According to HISS, (O$_2$)_i in a-InGaZnO$_4$ (270 K/ps quench) (at a site beside a void where it rests at charge 0 as a triplet O2 molecule, with O bonded to no metal, and O bonded to In at 2.59 Å) (remark: a learned potential made the glass; not checked against measurements, and a related check on crystals missed; one site in one model) has a defect correlation energy U_eff of 1.06 eV.

At the DFT-r2SCAN level, self-trapped holes (a peroxide at charge +2) in amorphous In-Ga-Zn oxide (In:Ga:Zn = 4:2:3) (on atoms within a few Å of an O site at the top of the valence band, originally bonded to In at 2.10 Å, In at 2.11 Å, In at 2.17 Å, Zn at 2.34 Å) (remark: a learned potential made the glass; not checked against measurements, and a related check on crystals missed; a single hole may be bound too weakly; one site in one model; the holes would rather be in the valence band) shows a defect correlation energy U_eff of 0.01 eV.

According to DFT-r2SCAN, a Ga dangling bond (two As and one O neighbours) near the interface of Al$_2$O$_3$ on Ga-terminated GaAs(001) (0.5 Å into the GaAs from interface 2, the lower cation-terminated (001) face of GaAs against Al2O3) (remark: one site in one model; the same calculation in HSE06 failed its lab check on Si and SiC) has an effective electron correlation energy, U_eff, of the defect in charge state 0 of 0.26 eV.

At the DD-PBE0 level, an interstitial O$_2$ molecule in 2:1:2 amorphous In-Ga-Zn oxide (ratio In:Ga:Zn) (mean over sites beside voids) (remark: a learned potential made the glass; not checked against measurements, and a related check on crystals missed) shows a defect correlation energy U_eff of 0.31 eV.

According to HISS, a Si dangling bond (backed by three Si, a centre of the Pb family) near the interface of nitrided SiO2 on Si(110) (1.0 Å into the Si from interface 2) (remark: one site in one model; the same calculation in HSE06 failed its lab check) has an effective electron correlation energy, U_eff, of the defect in charge state 0 of 1.12 eV.

According to DFT-HSE06, self-trapped holes (peroxide, charge state +2) in amorphous In-Ga-O (In:Ga = 1:5) (on atoms within a few Å of an O site at the top of the valence band, originally bonded to Ga at 1.77 Å, Ga at 1.79 Å) (remark: a learned potential made the glass; not checked against measurements, and a related check on crystals missed; a single hole may be bound too weakly; one site in one model) has a defect correlation energy U_eff of -0.10 eV.

According to TASK, O_i point defect near the interface of a-HfO$_2$ on a-SiO$_2$ (2.2 Å into the amorphous SiO2 from interface 2, bonded to 1 O + 1 Si at charge 0, bonded to 1 Hf + 1 Si at charge -2) (remark: one site in one model; includes a wider rearrangement of the stack; the defect moves or rebonds away from this site; not converged with the cell's size; the same calculation in HSE06 missed its lab check) has an effective electron correlation energy, U_eff, of the defect in charge state -1 of 0.16 eV.

According to DFT-r2SCAN, H_i near the amorphous SiO$_2$/amorphous InGaZnO$_4$ interface, model 2 (0.9 Å into the amorphous SiO2 from interface 2, bonded to 1 O at charge +1, bonded to 1 Zn at charge -1) (remark: one site in one model; its depth differs with its charge; the same calculation in HSE06 missed its lab check) has an effective electron correlation energy, U_eff, of the defect in charge state 0 of -3.28 eV.

According to DFT-HSE06, O interstitial in amorphous In-Ga-Zn-O (In:Ga:Zn = 1:4:1) (at a site where it rests at charge 0 as a peroxide ion, with O bonded to Ga at 1.96 Å, In at 2.28 Å, and O bonded to Ga at 1.97 Å, Ga at 2.11 Å) (remark: a learned potential made the glass; not checked against measurements, and a related check on crystals missed; a single hole may be bound too weakly; one site in one model) has a defect correlation energy U_eff of -1.32 eV.

At the TASK level, V_O near the a-Al$_2$O$_3$/a-InGa$_3$Zn$_2$O$_8$ interface (2.8 Å into the amorphous InGa3Zn2O8 from interface 2, at a site bonded to 3 Ga + 1 Zn) (remark: one site in one model; a lower structure may be missing; the same calculation in HSE06 missed its lab check) shows an effective electron correlation energy, U_eff, of the defect in charge state +1 of -1.11 eV.

At the TASK level, H_i point defect near the interface of a-HfO$_2$ on a-In$_3$GaZn$_2$O$_8$ (6.3 Å into the amorphous In3GaZn2O8 from interface 1, bonded to 1 O at charge +1, bonded to 2 In at charge -1) (remark: one site in one model; its depth differs with its charge; the same calculation in HSE06 missed its lab check) shows an effective electron correlation energy, U_eff, of the defect in charge state 0 of -3.64 eV.

According to DFT-HSE06, C-site Si near the boundary between SiO$_2$ and polar-face 4H-SiC (0.4 Å into the 4H-SiC from interface 2, the C face, (000-1), of 4H-SiC against SiO2, at a site bonded to 4 Si) (remark: one site in one model; this method missed its lab check) has an effective electron correlation energy, U_eff, of the defect in charge state 0 of 4.33 eV.

According to DFT-r2SCAN, interstitial H at the interfaces of SiO$_2$ on both polar surfaces of Al$_{0.25}$Ga$_{0.75}$N (4.8 Å into the Al0.25Ga0.75N from interface 2, the N face, (000-1), of Al0.25Ga0.75N against SiO2, bonded to 1 N at charge +1, bonded to 2 Al + 1 Ga at charge -1) (remark: one site in one model; the same calculation in HSE06 missed its lab check) has an effective electron correlation energy, U_eff, of the defect in charge state 0 of -1.92 eV.

According to HISS, interstitial O in amorphous Ga-Zn oxide (Ga:Zn = 1:5) (at a site where it rests at charge 0 as a peroxide ion, with O bonded to Zn at 1.93 Å, Zn at 2.08 Å, and O bonded to Zn at 1.94 Å, Zn at 1.98 Å) (remark: a learned potential made the glass; not checked against measurements, and a related check on crystals missed; a single hole may be bound too weakly; one site in one model; includes a lasting rearrangement of the glass; a lower form of another sort isn't counted) has a defect correlation energy U_eff of -1.59 eV.

According to TASK, interstitial H at the interfaces of SiO$_2$ on both polar surfaces of GaN (2.2 Å into the GaN from interface 2, the N face, (000-1), of GaN against SiO2, bonded to 1 N at charge +1, bonded to 3 Ga at charge -1) (remark: one site in one model; the same calculation in HSE06 missed its lab check) has an effective electron correlation energy, U_eff, of the defect in charge state 0 of -3.04 eV.

At the DFT-r2SCAN level, H_i close to the Si(001)–HfO$_2$ boundary (0.6 Å into the Si from interface 1, the upper (001) face of Si against HfO2, bonded to 1 O at charge +1, bonded to 1 Hf + 1 Si at charge -1) (remark: one site in one model; its depth differs with its charge; the same calculation in HSE06 missed its lab check) shows an effective electron correlation energy, U_eff, of the defect in charge state 0 of -1.58 eV.

At the DFT-HSE06 level, N on O's site in amorphous In-Ga-Zn oxide (In:Ga:Zn = 2:2:1) (at an O site originally bonded to In at 2.12 Å, Zn at 2.13 Å, In at 2.19 Å, In at 2.25 Å) (remark: a learned potential made the glass; not checked against measurements, and a related check on crystals missed; a single hole may be bound too weakly; one site in one model) shows a defect correlation energy U_eff of -0.63 eV.

At the DD-PBE0 level, the molecular O$_2$ interstitial defect in amorphous InZnO (In/Zn = 5/1) (at a site beside a void where it rests at charge 0 as a triplet O2 molecule, with O bonded to In at 2.64 Å, and O bonded to In at 2.47 Å) (remark: a learned potential made the glass; not checked against measurements, and a related check on crystals missed; one site in one model; includes a lasting rearrangement of the glass) shows a defect correlation energy U_eff of 0.67 eV.

According to HSE06 (relaxed in HSE06), the molecular O$_2$ interstitial defect in amorphous InZnO (In/Zn = 2/1) (at a site beside a void where it rests at charge 0 as a triplet O2 molecule, with O bonded to no metal, and O bonded to In at 2.56 Å) (remark: a learned potential made the glass; not checked against measurements, and a related check on crystals missed; one site in one model) has a defect correlation energy U_eff of -0.31 eV.

According to DFT-r2SCAN, a peroxide defect formed by hole self-trapping (charge state +2) in amorphous In-Ga-Zn-O (In:Ga:Zn = 1:1:4) (on atoms within a few Å of an O site at the top of the valence band, originally bonded to Zn at 1.87 Å, Zn at 1.94 Å, Zn at 1.96 Å) (remark: a learned potential made the glass; not checked against measurements, and a related check on crystals missed; a single hole may be bound too weakly; one site in one model; a lower form of another sort isn't counted; the holes would rather be in the valence band) has a defect correlation energy U_eff of -0.91 eV.

At the HISS level, self-trapped holes (a peroxide at charge +2) in amorphous In-Ga oxide (In:Ga = 1:2) (on atoms within a few Å of an O site at the top of the valence band, originally bonded to Ga at 1.84 Å, Ga at 1.87 Å, Ga at 1.89 Å) (remark: a learned potential made the glass; not checked against measurements, and a related check on crystals missed; a single hole may be bound too weakly; one site in one model) shows a defect correlation energy U_eff of -1.29 eV.

According to DFT-r2SCAN, the nitrogen-on-oxygen substitutional defect in amorphous indium-gallium-zinc oxide (In:Ga:Zn molar ratio of 1:1:2) (at an O site originally bonded to In at 2.04 Å, Zn at 2.07 Å, Zn at 2.10 Å, In at 2.17 Å) (remark: a learned potential made the glass; not checked against measurements, and a related check on crystals missed; a single hole may be bound too weakly; one site in one model) has a defect correlation energy U_eff of -0.12 eV.

At the DD-PBE0 level, N_O in amorphous In-Ga oxide (In:Ga = 3:1) (at an O site originally bonded to Ga at 1.84 Å, Ga at 1.98 Å, In at 2.24 Å, In at 2.43 Å) (remark: a learned potential made the glass; not checked against measurements, and a related check on crystals missed; a single hole may be bound too weakly; one site in one model) shows a defect correlation energy U_eff of -0.53 eV.

According to HISS, V_O near the a-Al$_2$O$_3$/a-In$_3$GaZn$_2$O$_8$ interface (2.8 Å into the amorphous In3GaZn2O8 from interface 2, at a site bonded to 1 Ga + 1 In + 1 Zn) (remark: one site in one model; includes a wider rearrangement of the stack; not converged with the cell's size; a lower structure may be missing; the same calculation in HSE06 missed its lab check) has an effective electron correlation energy, U_eff, of the defect in charge state +1 of -1.04 eV.